Simulation summary

r2SCAN+rVV10 run on F₂ adsorbed on Si(100)-(2×1) with one NH₂ and one H per dimer, all NH₂ on the same side of the row, coverage 0.85 per nm², reacted: split into 2 × F (on Si), 1 F-F bond opened (remark: some Bader basins are ill defined) finished: Σq_Bader over the original adsorbate atoms = -1.77 e
r2SCAN+rVV10 run on InMe3 adsorbed on bare W(110), coverage 0.88 per nm², reacted: split into InCH3 (on W) and 2 × CH3 (on W), 2 In-C bonds opened finished: Σq_Bader over the original adsorbate atoms = -1.05 e, change in surface work function due to the adsorbate = -0.83 eV
r2SCAN+rVV10 run on SOCl₂ adsorbed on the clean Co(0001) surface, coverage 1.19 per nm², reacted: split into S (on Co), O (on Co) and 2 × Cl (on Co), 1 S-O and 2 S-Cl bonds opened finished: Σq_Bader over the original adsorbate atoms = -2.73 e, change in surface work function due to the adsorbate = 0.24 eV, adsorbate magnetic moment, Hirshfeld spin analysis, magnitude = 0.58 Bohr magnetons
r2SCAN+rVV10 run on F2 adsorbed on bare Pt(111), coverage 0.94 per nm², reacted: split into 2 × F (on Pt), 1 F-F bond opened finished: Σq_Bader over the original adsorbate atoms = -1.09 e, change in surface work function due to the adsorbate = 0.74 eV
r2SCAN+rVV10 run on AlCl₃ adsorbed on the clean Ta(110) surface, coverage 0.81 per nm², reacted: split into Al (on Ta) and 3 × Cl (on Ta), 3 Al-Cl bonds opened finished: Σq_Bader over the original adsorbate atoms = -2.01 e, change in surface work function due to the adsorbate = -0.52 eV
r2SCAN+rVV10 run on HCl on the clean rutile TiO₂(110) surface, coverage 0.87 per nm², reacted: split into Cl (on Ti) and H (on O), 1 Cl-H bond opened finished: Σq_Bader over the original adsorbate atoms = 0.04 e, adsorption-induced change in vacuum level, ΔE_vac = 0.12 eV
r2SCAN+rVV10 run on SnH4 adsorbed on bare Cu(111), coverage 1.14 per nm², reacted: split into SnH2 (on Cu) and 2 × H (on Cu), 2 Sn-H bonds opened finished: Σq_Bader over the original adsorbate atoms = -0.42 e, change in surface work function due to the adsorbate = -0.16 eV
r2SCAN+rVV10 run on F₂ adsorbed on θ-TaN(0001) terminated by a complete layer of NH at the sites of the next N, coverage 1.12 per nm², reacted: split into 2 × F (on Ta), 1 F-F bond opened (remark: an idealized termination) finished: Σq_Bader over the original adsorbate atoms = -1.42 e, change in surface work function due to the adsorbate = 0.78 eV
r2SCAN+rVV10 run on ClF₃ on Mo(110) with one threefold-hollow O per two surface Mo atoms in a (2×1) arrangement, coverage 0.89 per nm², reacted: split into Cl (on Mo) and 3 × F (on Mo), 3 Cl-F bonds opened finished: Σq_Bader over the original adsorbate atoms = -2.59 e, change in surface work function due to the adsorbate = 0.39 eV
r2SCAN+rVV10 run on Si2H6 adsorbed on bare Ti(0001), coverage 0.84 per nm², reacted: split into Si2H2 (on Ti) and 4 × H (on Ti), 4 Si-H bonds opened (remark: the slab's magnetism is unchecked; the slab's magnetism is probably much exaggerated; some Bader basins are ill defined) finished: Σq_Bader over the original adsorbate atoms = -4.74 e
r2SCAN+rVV10 run on SiH3Cl adsorbed on bare Ir(111), coverage 0.98 per nm², reacted: split into SiCl (on Ir) and 3 × H (on Ir), 3 Si-H bonds opened finished: Σq_Bader over the original adsorbate atoms = 1.22 e, change in surface work function due to the adsorbate = -0.45 eV
r2SCAN+rVV10 run on HBr adsorbed on bare monoclinic HfO2(001), coverage 0.95 per nm², reacted: split into Br (on Hf) and H (on O), 1 Br-H bond opened (remark: the surface is metastable, as it has a lower form) finished: Σq_Bader over the original adsorbate atoms = -0.04 e, adsorption-induced change in vacuum level, ΔE_vac = 0.27 eV